ordered CoAs0.5Sb0.5 (No. 8) / r2SCAN / average DOS within approximately ±0.4 eV of the Fermi level 0.592 states/eV per atom
TaNbS2Te2 (No. 187), Br replacing Te (Br(Te)), 25% Br / PBE+D3(BJ) (remark: doubtful) / average DOS within approximately ±0.4 eV of the Fermi level 0.648 states/eV per atom
TaNbC2 (C2/m) / PBEsol / average DOS within approximately ±0.4 eV of the Fermi level 0.341 states/eV per atom / GH 223.9 GPa / isotropic Young's modulus in the Voigt–Reuss–Hill (VRH) scheme 548.5 GPa / polycrystalline Poisson's ratio ν (Hill average) 0.225
Ta3SiC4 (No. 215), Ga replacing Ta (Ga(Ta)), 16.7% Ga / LDA (remark: doubtful: the average over energy may be far from the value at the Fermi level itself, and can even change the other way) / average DOS within approximately ±0.4 eV of the Fermi level 0.456 states/eV per atom
Cu2NF (P-4m2) / PBE / average DOS within approximately ±0.4 eV of the Fermi level 0.355 states/eV per atom
eta2-AlCu (C2/m), Fe substituting for Al (next to 5 Al and 6 Cu), 1 in 15 / PBE / average DOS within approximately ±0.4 eV of the Fermi level 0.299 states/eV per atom / spin polarization near the Fermi level -23.67 % / net spin magnetic moment per cell 2.534 μ_B / maximum local spin moment 2.465 μ_B
Ti2C (Fd-3m), neutral Ti vacancy, 24-atom cell / r2SCAN / average DOS within approximately ±0.4 eV of the Fermi level 0.644 states/eV per atom
MoVS4 (No. 187) / PBE+D3(BJ) / average DOS within approximately ±0.4 eV of the Fermi level 0.292 states/eV per atom / spin polarization near the Fermi level -19.10 % / maximum local spin moment 0.695 μ_B
YSc2N3 (No. 164), Hf replacing Sc (Hf(Sc)), 1 in 8 / LDA / average DOS within approximately ±0.4 eV of the Fermi level 0.083 states/eV per atom
PtNiSi2 (No. 31), Pd replacing Ni (Pd(Ni)), under -3.6% of biaxial strain in the (010) plane (on the ordered crystal's own axes), 25% Pd / AM05 / average DOS within approximately ±0.4 eV of the Fermi level 0.276 states/eV per atom
PbSi3C3Sn, sheet / PBEsol (remark: doubtful) / average DOS within approximately ±0.4 eV of the Fermi level 0.213 states/eV per atom
ordered W0.5Mo0.5B2 (No. 187), vanadium replacing W, 16.7% V / RPBE / average DOS within approximately ±0.4 eV of the Fermi level 0.287 states/eV per atom
Sn2CGe (No. 160) / LDA / average DOS within approximately ±0.4 eV of the Fermi level 0.153 states/eV per atom / GH 42.21 GPa / isotropic Young's modulus in the Voigt–Reuss–Hill (VRH) scheme 107.3 GPa / C11 128.1 GPa / C12 49.85 GPa / C13 43.41 GPa
Ti8CN7 (No. 65) / TPSS / average DOS within approximately ±0.4 eV of the Fermi level 0.392 states/eV per atom
TaNbAsP (No. 44) / r2SCAN / average DOS within approximately ±0.4 eV of the Fermi level 0.197 states/eV per atom
Ni6GaSi (No. 123), Pt replacing Ni (Pt(Ni)) (next to 8 Ni and 4 Si), 8.33% Pt / PBEsol (remark: doubtful) / average DOS within approximately ±0.4 eV of the Fermi level 0.722 states/eV per atom / spin polarization near the Fermi level -14.65 %